DFT results

Formula	Case	Method	Remark	Result
monoclinic (P21/c) ZrO2 with Lu on 6.25% of the cation sites and Ta on 6.25% of the cation sites	stress-free, one quasi-random Zr28Lu2Ta2O64 cell	DFT-HSE06	-	mean static dielectric constant at fixed strain 19.5; ε_min^S (static, smallest principal value) 16.3; intermediate principal static dielectric constant at constant strain 20.3; largest principal static relative permittivity ε^S 22.0
cation-codoped polar orthorhombic HfO2 containing Al (3.12% of cation sites) and Nb (3.12% of cation sites)	zero pressure, one Hf30AlNbO64 SQS	DFT-HSE06	-	mean static dielectric constant at fixed strain 21.9; static k value along the long a-axis at fixed strain 18.8; clamped static relative permittivity along b 23.8; static k value along the polar c axis at fixed strain 23.0
anatase TiO2 with 1 Sn for Ti in 8 formula units	(101) film at 0% biaxial strain, space group P-42m, the ideal anatase cell's axes, single domain at 0 K and fixed strain	DFT-PBEsol	the same calculation in r2SCAN+rVV10 missed its lab check	Tr(ε_static)/3 49.3; static relative permittivity along the film normal 56.7; static εr (E ∥ a) 61.5; static permittivity εb 61.4; zero-frequency relative permittivity for E ∥ c 24.9
yttrium and phosphorus co-doped tetragonal-phase HfO2 (P42/nmc), at 9.38% and 9.38% of cation sites, respectively	zero pressure, one Hf26Y3P3O64 SQS	r²SCAN+rVV10	this method missed its lab check; the tetragonal cell is distorted, and is tetragonal only on average; the cell is held, and may deform if free	mean static dielectric constant at fixed strain 32.6; ε_min^S (static, smallest principal value) 23.9; intermediate principal static dielectric constant at constant strain 30.5; largest principal static relative permittivity ε^S 43.5